{"formula": "amorphous In-Zn oxide (In:Zn = 1:5)", "case": "Zn atom (bonded to 4 O; 2.47 Å from the defect) at interstitial H (charge +1; as a hydroxyl; nearest metals Zn at 2.3 Å, Zn at 2.4 Å, Zn at 2.5 Å, Zn at 2.6 Å and Zn at 3.1 Å)", "xc": "LAK on r2SCAN geometries", "remark": "such values missed their lab check; a learned potential made the glass; the sign means little, as η is near 1", "quadrupole coupling C_Q of ⁶⁷Zn [MHz]": -12.4}
{"formula": "a-GaZnO (Ga:Zn = 1:2)", "case": "Zn atom (bonded to 4 O; 2.46 Å from the defect) at interstitial H (charge -1; as a hydroxyl; nearest metals Zn at 2.5 Å, Ga at 2.5 Å, Zn at 2.6 Å, Ga at 2.7 Å and Zn at 2.8 Å)", "xc": "r2SCAN", "remark": "such values missed their lab check; a learned potential made the glass; it may ionize in a larger cell; metals trap two of the electrons, and in HSE06 such forms are almost never as stable as charge +1", "quadrupole coupling C_Q of ⁶⁷Zn [MHz]": -18.8, "field-gradient asymmetry η": 0.56}
{"formula": "amorphous Ga-Zn oxide (Ga:Zn = 1:5)", "case": "Zn atom (bonded to 4 O; to 3 O without the defect; 3.90 Å from the defect) at interstitial H (charge -1; as H on metal; nearest metals Zn at 1.6 Å, Zn at 1.7 Å, Zn at 3.1 Å, Zn at 3.5 Å and Ga at 3.5 Å)", "xc": "HSE06 on r2SCAN geometries", "remark": "such values missed their lab check; a learned potential made the glass; usually not the lowest form at this charge; includes a lasting rearrangement of the glass", "quadrupole coupling C_Q of ⁶⁷Zn [MHz]": 18.6}
{"formula": "amorphous In-Zn oxide (In:Zn = 1:2)", "case": "Zn atom (bonded to 4 O; 2.15 Å from the defect) at an O vacancy (charge +2; the missing O was bonded to 2 In and 2 Zn; nearest metals Zn at 2.2 Å, Zn at 2.7 Å, In at 2.8 Å, In at 3.0 Å and Zn at 3.1 Å)", "xc": "HSE06 on r2SCAN geometries", "remark": "such values missed their lab check; a learned potential made the glass", "quadrupole coupling C_Q of ⁶⁷Zn [MHz]": 35.0}